Simulation summary

DFT-HSE06 predicts that monoclinic YSb₃Te₆ (space group P2₁/m) has a theoretical smallest direct gap of 0.79 eV and a theoretical Eg (with SOC) of 0.52 eV.
DFT-HSE06 gives MgS (space group F-43m) a theoretical smallest direct gap of 4.59 eV.
DFT-HSE06 predicts that Mg3HgTe4 (space group I-42m) has a theoretical smallest direct gap of 2.28 eV.
HSE06+D3 gives AgZn2InTe4 (space group I-42m) a theoretical smallest direct gap of 1.66 eV, a theoretical Eg (with SOC) of 1.38 eV, a calculated density of 6.01 g/cc and an energy relative to the most stable decomposition products of 8 meV/atom.
DFT-HSE06 predicts that tetragonal PbBaCl₂F₂ (space group P4/nmm) has a theoretical smallest direct gap of 5.49 eV.
DFT-r2SCAN gives monoclinic TiCu₃CsSe₄ (space group P2₁/m) a theoretical smallest direct gap of 1.65 eV.
DFT-HSE06 predicts that trigonal SrGeTeO₆ (space group P312) has a theoretical smallest direct gap of 5.32 eV and a theoretical Eg (with SOC) of 5.13 eV.
DFT-HSE06 predicts that sinoite (Si₂ON₂) has a theoretical smallest direct gap of 6.57 eV.
DFT-HSE06 gives orthorhombic NaAs (space group P2₁2₁2₁) a theoretical smallest direct gap of 1.20 eV.
DFT-HSE06 predicts that tetragonal Al₂CuAsSe₂ (space group I4̄m2) has a theoretical smallest direct gap of 1.85 eV.
DFT-HSE06 predicts that Lu4Al2O9 (space group P21/c) has a theoretical smallest direct gap of 5.82 eV.
DFT-HSE06 predicts that ZnInAlSe4 (space group I-4) has a theoretical smallest direct gap of 2.47 eV and a theoretical Eg (with SOC) of 2.32 eV.
DFT-HSE06 predicts that orthorhombic Si₂BP (space group Pna2₁) has a theoretical smallest direct gap of 1.09 eV, a calculated density of 2.69 g/cc and an energy relative to the most stable decomposition products of 53 meV/atom.
HSE06+D3 predicts that trigonal Pb₂Sb₂Te₄S (space group P3̄m1) has a theoretical smallest direct gap of 0.41 eV, a calculated density of 7.47 g/cc and an energy relative to the most stable decomposition products of 15 meV/atom.
When Ag2ZnGeS4 (tetragonal, I-42m) is measured, the band gap is 2.5 eV. DFT-HSE06 predicts that kesterite Ag2ZnGeS4 (space group I-4) has a theoretical smallest direct gap of 2.15 eV and a theoretical Eg (with SOC) of 2.14 eV.
r2SCANh predicts that orthorhombic Ga₂PbO₅ (space group Cmcm) has a theoretical smallest direct gap of 2.41 eV, a calculated density of 7.19 g/cc and an energy relative to the most stable decomposition products of 95 meV/atom.
DFT-HSE06 predicts that monoclinic Tl₃BS₃ (space group P2₁/m) has a theoretical smallest direct gap of 2.03 eV and a theoretical Eg (with SOC) of 1.64 eV.
r2SCANh predicts that orthorhombic V₂HfO₆ (space group Pbcn) has a theoretical smallest direct gap of 1.46 eV, a theoretical Eg (with SOC) of 1.46 eV, a calculated density of 6.87 g/cc and an energy relative to the most stable decomposition products of 9 meV/atom.
DFT-HSE06 gives Cs2Zn3F8 (space group Cmmm) a theoretical smallest direct gap of 6.81 eV.
DFT-HSE06 predicts that monoclinic In₂Zn₃Te₆ (space group Cm) has a theoretical smallest direct gap of 1.52 eV.
DFT-HSE06 predicts that TeSe5 (space group C2) has a theoretical smallest direct gap of 1.49 eV.
DFT-r2SCAN predicts that AgMg2GaTe4 (space group I-42m) has a theoretical smallest direct gap of 1.71 eV.
DFT-HSE06 predicts that Ba2YPaO6 (space group Fm-3m) has a theoretical smallest direct gap of 5.56 eV.
DFT-HSE06 gives orthorhombic SnCaBa (space group Pnma) a theoretical smallest direct gap of 0.69 eV, a calculated density of 4.28 g/cc and an energy relative to the most stable decomposition products of -60 meV/atom.